Calculated properties

Crystal, Symmetry, System, Method, Remark, Energy of formation [eV per atom], experimental value
ZrNiSi2 (zirconium nickel silicide), "Pmm2, #25", -, PET-OMat-S (machine-learned potential), -, -0.49, -
NiGe, P63/mmc, -, DFT (PBEsol), -, -0.34, -
WMo intermetallic, "I41/amd, #141", -, PET-OMat-S (machine-learned potential), -, -0.01, -
TaNbSi4 (tantalum niobium silicide), "P2, #3", -, DFT (PBEsol), -, -0.62, -
ZnHg4SeTe4, "I-4, #82", -, rev-vdW-DF2, doubtful: it includes the strain energy of another functional's geometry, -0.15, -
ZnHgS2 (zinc mercury sulfide), "P-4m2, #115", -, DFT (PBEsol), -, -0.48, -
SnH4 (tin hydride), "Cmcm, #63", -, TPSS, doubtful: it includes the strain energy of another functional's geometry, 0.21, -
SbTaAs2F2, "P-6m2, #187", -, PET-MAD-S 1.6 (machine-learned potential), doubtful: it includes the strain energy of another functional's geometry, -0.73, -
CrMg3O4F, "I4/mcm, #140", -, PBE+U, -, -2.50, -
Cs2SiF6, Fm-3m, -, DFT (r2SCAN), -, -3.43, "formation enthalpy -2801 kJ/mol, or -3.226 eV/atom (298 K)"
InLiO, C2/m, -, DFT-LDA, doubtful: it includes the strain energy of another functional's geometry, -1.24, -
BaSrPt2O6 (barium strontium platinum oxide), "P-6m2, #187", -, DFT (r2SCAN), -, -1.68, -
BiTeCl, -, sheet, PET-MAD-S 1.6 (machine-learned potential), -, -0.52, -
HfNiSi, F-43m, -, PW91, -, -0.80, -
Ge4WZrO8, "P2/m, #10", -, DFT (PBEsol), -, -1.75, -
VCoSi, P-62m, -, DFT-LDA, doubtful: it includes the strain energy of another functional's geometry, -0.61, -
Hg2AsI, R3m, -, DFT-LDA, doubtful: it includes the strain energy of another functional's geometry, -0.14, -
NbTaIn2P4I4, -, 2D sheet, DFT-LDA, doubtful: it includes the strain energy of another functional's geometry, -0.24, -
IrCo3 intermetallic, "R-3m, #166", -, DFT-LDA, doubtful: it includes the strain energy of another functional's geometry, 0.16, -
TiZrPbCaO6, "Amm2, #38", -, DFT (PBEsol), -, -2.88, -
MgGdPb intermetallic, "Pnma, #62", -, PBE+U, -, -0.39, -
TiTaNb2N4, P3m1, -, DFT (PBEsol), -, -1.45, -
SrSnF4, R-3m, -, DFT (PBEsol), -, -3.06, -
Ti3Ta3C4N2, P4mm, -, DFT (PBE), -, -1.01, -
Cu2SSe, "P3m1, #156", -, DFT (PBEsol), -, -0.19, -
Mo2Ti2C3Si, "P63/mmc, #194", -, SevenNet-0 (machine-learned potential), -, -0.50, -
SrSnO2, R3m, -, DFT (PBE), -, -1.87, -
MgTiSe3 (magnesium titanium selenide), "Cm, #8", -, AM05, doubtful: it includes the strain energy of another functional's geometry, -1.02, -
Mo4Mn2InO17 (molybdenum manganese indium oxide), "P-3m1, #164", -, PBE+U, -, -1.75, -
CaFe3Al9, R32, -, DFT (PBE), -, -0.21, -
murashkoite (FeP), -, -, DFT (PBEsol), -, -0.76, formation enthalpy -0.653 eV/atom (298 K)
La2CoIn8 intermetallic, "P4/mmm, #123", -, PET-OMat-S (machine-learned potential), -, -0.37, -